Q: What does DFT (PBEsol) give for a 2D sheet of TaWS4 (uniaxially strained in-plane by +0.75%, normal to a shortest lattice vector)?
A: The transverse strain in the plane is -0.185 %.

Q: What does DFT (r2SCAN) give for a 2D sheet of CrSBr (uniaxially strained in-plane by +1.2%, normal to a shortest lattice vector)?
A: The transverse strain in the plane is -0.150 %.

Task: estimate the DFT (PBEsol) result for a sheet of As2Se3 (+0.8% uniaxial strain along a shortest lattice vector).
Answer: transverse strain in the plane -0.200 %

Q: What does DFT (PBEsol) give for a 2D sheet of ZrSnSe4 (uniaxially strained in-plane by +1%, normal to a shortest lattice vector)?
A: The transverse strain in the plane is -0.204 %.